First-principles data

r²SCAN on r²SCAN+rVV10 geometries run on a-SiO₂ with OH coverage of 4.1 nm⁻², adsorbed product of the step O-Si(nPr)Cl2* + H2O → O-Si(nPr)Cl(OH)* + HCl (earlier: Si(nPr)Cl3 binds at O-H and loses Cl as HCl), 0.69 nm⁻² coverage (remark: one small patch, and a learned potential made the glass; the surface is metastable, as it has a lower form; the product may have lower forms) finished: adsorbate-induced vacuum level shift relative to the adsorbate-free surface = 0.00 eV